When an isolated Mn⁰–Zr⁰ atom pair (lowest electronic state found) is calculated with scalar-relativistic r²SCAN, the HOMO eigenvalue at an interatomic distance of 1.2 Å is -3.00 eV, the HOMO eigenvalue at an interatomic distance of 1.3 Å is -3.10 eV, the HOMO eigenvalue at an interatomic distance of 1.4 Å is -3.24 eV, the HOMO eigenvalue at an interatomic distance of 1.5 Å is -3.43 eV, the HOMO eigenvalue at an interatomic distance of 1.6 Å is -3.28 eV and the HOMO eigenvalue at an interatomic distance of 1.8 Å is -3.85 eV. When a Cl atom (in Cl3In; bonded to In; one of 2 alike) of reacted InCl3 (inserted into a surface Si-Si bond) on silicon (100) surface in the 2×1 reconstruction with one hydrogen atom bonded to each dimer atom (coverage 0.85 per nm²) is calculated with HSE06 ΔSCF on r²SCAN+rVV10 geometries (remark: not checked against measurements; other products may be lower), the Cl 2p3/2 CLS vs. In-bonded Cl in gas-phase InCl3 is -3.23 eV. We ran r2SCAN on a Ga atom (bonded to 4 O; 3.48 Å from the defect) at interstitial H (charge -1; as H on metal; nearest metals In at 1.8 Å, In at 2.2 Å, Ga at 2.3 Å, In at 2.6 Å and Ga at 3.5 Å) in amorphous In-Ga oxide (In:Ga = 2:1) (remark: such values missed their lab check; a learned potential made the glass; usually not the lowest form at this charge) and found that its C_Q(⁷¹Ga) is 16.6 MHz and its EFG asymmetry parameter η is 0.83. When a 6-atom Sn cluster on hydroxylated α-Al2O3(0001), with 15.3 bridging OH per nm² (unreacted with the surface) is calculated with HSE06+D3(BJ)//r²SCAN+rVV10 (remark: the same calculation in r2SCAN+rVV10 missed its lab check; the program warned about an electronic state; the flat form isn't level), the energy of the heaped or upright form less the flat-lying form is -0.77 eV. We ran r2SCAN on B on Si's site in Si2N2O (Cmc21) (in its lowest form at each charge) (remark: not checked against measurements) and found that its lowest principal value of the elastic dipole tensor for q = -1, E_F = E_VBM (positive = expansive) is -5.9 eV, its intermediate principal value of the elastic dipole tensor (positive = expansive) for charge state -1, Fermi level at the VBM is -5.0 eV and its elastic dipole tensor, max. principal value (q = -1, E_F at VBM, > 0 for expansion) is -4.5 eV. When the reaction BuSH → SBu* + H* (by S-H scission; BuSH = butanethiol) on a-TiO2 with a surface OH coverage of 4.1 per nm² (1.46 nm² cell) is calculated with r²SCAN+rVV10 (remark: one patch of a glass that a learned potential made; the product is barely a minimum), the H–O bond length of the newly formed bond in the product is 1.07 angstrom and the S–Ti bond length of the newly formed bond in the product is 2.45 angstrom. When an O atom (bonded to 1 In, 1 Ga and 1 Zn; 3.06 Å from the defect) at an O vacancy holding one H (charge -1; as H on metal; the missing O was bonded to 2 In and 1 Ga; nearest metals Ga at 1.8 Å, In at 2.2 Å, In at 2.5 Å, Ga at 3.2 Å and In at 3.5 Å) in amorphous InGaZnO4 of low density (5.24 g/cm³) is calculated with r2SCAN (remark: not checked against measurements; a learned potential made the glass; metals trap two of the electrons, and in HSE06 such forms are almost never as stable as charge +1; includes a lasting rearrangement of the glass; without the cell's charged background, about 0.2 eV higher per unit of positive charge; with the core hole its sign may differ), the initial-state chemical shift of the O 1s binding energy from its mean in the defect-free film is 0.06 eV and the defect-induced initial-state shift in the O 1s binding energy of the same atom is 0.19 eV. We ran rev-vdW-DF2 on SiCl3(ads) → SiCl2(ads) + Cl(ads) on hexagonal MoSi2(10-11) (Si termination) (remark: this method missed its lab check; the saddle is mainly another motion than the bond's breaking) and found that its activation energy from the adsorbed reactant is 0.33 eV. We ran ωB97M-V//ωB97X-D3(BJ) on vapor-phase MgCl(SH) splitting into neutral MgCl and SH fragments (remark: not checked against measurements) and found that its BDE at 0 K is 3.60 eV. When a 4-layer WS2 van der Waals homostructure in AbA-CaC-AcA-CaC registry (sites lettered from the bottom, anions in capitals) is calculated with rev-vdW-DF2 with spin-orbit coupling (remark: not checked against measurements), the Γ-point valence band edge referenced to the upper vacuum level is -5.378 eV, the layer 1 contribution to the VBM (layers counted from the bottom) is 15 %, the layer 2 contribution to the VBM (layers counted from the bottom) is 42 %, the layer 3 contribution to the VBM (layers counted from the bottom) is 35 %, the layer 4 contribution to the VBM (layers counted from the bottom) is 8 % and the CB edge position (0.53 of the way from the zone centre to K) vs. top vacuum level is -4.341 eV. When the gas-phase dissociative ionization e⁻ + HNEtMe → C2H5 + NHMe⁺ (rearranged) + 2 e⁻ (parent molecule: ethylmethylamine) is calculated with PBE0-D3(BJ)//ωB97X-D3(BJ), the minimum energy thermochemically required for the reaction at 0 K is 9.41 eV. When Si DB with Si_2O backbonding near the HfO2/Si(001) interface (0.6 Å into the Si from interface 2, the lower (001) face of Si against HfO2) is calculated with HSE06 (remark: one site in one model), the net spin magnetic moment in charge state +1 is 0.00 μB, the distance from the Si atom to its nearest bonded neighbor, O, in the +1 charge state is 1.592 angstrom and the IAO charge of the Si atom, charge state +1 is 0.83 e. When aqueous-phase [Al(OH)4]− (tetrahedral, singlet) is calculated with B3LYP-D4/C-PCM with no outer waters, the highest normal-mode frequency (harmonic) is 3846 1/cm. We ran PBEsol ΔSCF on r²SCAN+rVV10 geometries on an O atom (in C4H12HfO4; bonded to C and Hf; O-C 1.40 Å, O-Hf 1.95 Å) of reacted Hf(OMe)4 (inserted into a surface Ge-Si bond) on Si0.5Ge0.5(100)-(2×1) slab whose dimer atoms each carry one H (coverage 0.82 per nm²) (remark: its lab check passed, but had no case like this; one random arrangement of the alloy; other products may be lower) and found that its O 1s XPS binding energy referred to the vacuum level of the surface before adsorption and calibrated to a single measured peak is 536.04 eV. When an interstitial Pt atom in ZrN (Fm-3m) is calculated with r2SCAN (remark: not checked against measurements; it pushes an atom of N off its site), the heat of solution of Pt from bulk platinum is 8.09 eV. We ran r2SCAN on an undercoordinated C atom with three Si neighbours near the interface of 4H-SiC/SiO2 on the polar faces of the 4H-SiC (0.8 Å into the 4H-SiC from interface 2, the C face, (000-1), of 4H-SiC against SiO2, total charge 0, reaction: C• + H2O → C-OH + H) (remark: one path at one site in one model; the released atom ends up bonded, not free; an end point may not be fully relaxed; the path dips below its start; not checked against measurements) and found that its ΔE_IS vs. DB⁰ + H2O(g) is -0.29 eV. We ran RPBE//rev-vdW-DF2 on the reaction Ti(CH3)Cl3(g) + 9/2 [Al(CH3)2Cl]2(g) → Al3Ti(s) + 6 Al(CH3)Cl2(g) + 13 CH3(g) (remark: this method missed its lab check, putting depositions too far uphill) and found that its ZPE-uncorrected reaction energy (electronic energies only) is 25.51 eV, its Gibbs reaction energy at 200 °C, all gases at 1 bar each is 14.55 eV, its Gibbs reaction energy at 300 °C, all gases at 1 bar each is 12.57 eV and its Gibbs reaction energy at 400 °C, all gases at 1 bar each is 10.62 eV. When an O atom (bonded to 1 Ga and 3 Zn; 3.92 Å from the defect) at an O vacancy holding two H (charge +2; as one H on metal and a hydroxyl; the missing O was bonded to 1 Ga and 3 Zn; nearest metals Ga at 1.9 Å, Zn at 1.9 Å, Zn at 2.1 Å, Zn at 2.8 Å and Zn at 3.3 Å) in amorphous gallium-zinc oxide (1:2 Ga:Zn) is calculated with r2SCAN (remark: not checked against measurements; a learned potential made the glass; without the cell's charged background, about 0.2 eV higher per unit of positive charge; with the core hole its sign may differ), the initial-state chemical shift of the O 1s binding energy from its mean in the defect-free film is 1.00 eV and the defect-induced initial-state shift in the O 1s binding energy of the same atom is -0.04 eV. When polar orthorhombic (Pca2_1) HfO2, Sn on 6.25% of cation sites, uncompensated O vacancies on 1.56% of O sites (stress-free, one quasi-random Hf30Sn2O63 cell, single domain, axis 1 the long one and 3 along the polarization as counted from fluorite) is calculated with HSE06 (remark: not checked against measurements), the stiffness coefficient C44 is 92 GPa, the stiffness coefficient C55 is 78 GPa and the stiffness coefficient C66 is 121 GPa. When gaseous SiH3SiH (name: silylsilylene) is calculated with ωB97X-D3(BJ), the Hirshfeld atomic charge of central Si is 0.15 e, the Hirshfeld charge q of the H atom bonded only to the central Si is -0.09 e and the silyl group charge (Hirshfeld) is -0.06 e. We ran r2SCAN on the Σ5 (430)/(100)[001] asymmetric tilt grain boundary in fluorite NiSi2 (remark: not checked against measurements) and found that its work of separation is 1.91 J/m2. When SiF2 adsorbed on Si-terminated IrSi(011) (axes b < a < c) is calculated with r²SCAN+rVV10//rev-vdW-DF2 (remark: the same calculation in rev-vdW-DF2 missed its lab check), the adsorption energy E_ads (negative = bound) is -3.43 eV and the formation energy referenced to gas-phase HF, SiH4 and H2 is -4.29 eV. When one N atom captured by the Al monovacancy in Al2Au (Fm-3m) (N next to 4 Al, one Au atom moved from its own site to a site of Al, including the vacancy's formation, N taken from NH3 with release of H2, removed Al referred to the pure element) is calculated with RPBE on rescaled r²SCAN geometries (remark: not checked against measurements), the solution energy without ZPE correction is 2.74 eV and the solution energy E_sol with r²SCAN ZPE is 2.33 eV. When CH3NC(CH3)NC(ads) → CH2NC(CH3)NC(ads) + H(ads) on the Rh(111) surface is calculated with harmonic transition-state theory on r²SCAN+rVV10//rev-vdW-DF2 (remark: the same calculation in rev-vdW-DF2 missed its lab check on barriers; the slab's lower magnetic state isn't used), the log10 of the forward rate constant in s⁻¹ at 200 °C is 8.5, the log10 of the forward rate constant in s⁻¹ at 300 °C is 9.2, the log10 of the forward rate constant in s⁻¹ at 400 °C is 9.6 and the log10 of the backward rate constant in site⁻¹ s⁻¹ at 300 °C and unit coverages is 6.2.